Calculated properties

AlAs (F-43m), substitutional Fe on the Al site at the Al-core 30° Shockley partial, Burgers vector 1/6⟨112⟩, line along ⟨110⟩, glide plane (111), core structure: glide set, with its core atoms paired along the line, one defect per 16.1 Å of line by dielectric-dependent r2SCAN hybrid on r2SCAN geometries (remark: the same calculation in r2SCAN missed its lab check in Si; includes the potential of a charged line, which depends on the cell) => binding energy to the dislocation (positive if they attract, Fermi level at mid-gap, charge +1 at the core and -1 in the bulk) 0.63 eV
SiC (P63mc), Si-site Ge at the Si-core 90° partial (Shockley type, basal plane), 4H polytype, Burgers vector 1/3⟨1-100⟩, line along ⟨11-20⟩, glide plane (0001), core structure: glide set, with the double-period reconstruction, one defect per 12.3 Å of line by r²SCAN (remark: this method missed its lab check in Si) => binding energy to the dislocation (positive if they attract, charge 0) 0.28 eV
Ge (Fd-3m), Ge-site C impurity at the 90-degree Shockley partial dislocation, Burgers vector 1/6⟨112⟩, line along ⟨110⟩, glide plane (111), core structure: glide set, with the single-period reconstruction, one defect per 16.1 Å of line by HSE06 on r2SCAN geometries (remark: the same calculation in r2SCAN missed its lab check in Si; an electronic state is unsure) => binding energy to the dislocation (positive if they attract, charge 0) 0.87 eV
Si (Fd-3m), 90° Shockley partial dislocation with an Ti interstitial, Burgers vector 1/6⟨112⟩, line along ⟨110⟩, glide plane (111), core structure: glide set, with the single-period reconstruction, one defect per 15.4 Å of line by dielectric-dependent r2SCAN hybrid on r2SCAN geometries (remark: the same calculation in r2SCAN missed its lab check; the clean core has a lower form, which was corrected for) => binding energy to the dislocation (positive if they attract, charge +1) 0.36 eV
GaAs (F-43m), Ga on As's site at the Ga core of the Lomer edge dislocation, Burgers vector 1/2⟨110⟩, line along ⟨110⟩, glide plane (001), core structure: 5/7 ring, one defect per 16.0 Å of line by HSE06 on r2SCAN geometries (remark: the same calculation in r2SCAN missed its lab check in Si; may be much too strong, as the cell's other dislocations add to the shear; the crystal between the cell's cores is strongly sheared) => binding energy to the dislocation (positive if they attract, Fermi level 0.28 eV above the valence band) 1.30 eV, binding energy to the dislocation (positive if they attract, Fermi level 0.69 eV above the valence band) 0.86 eV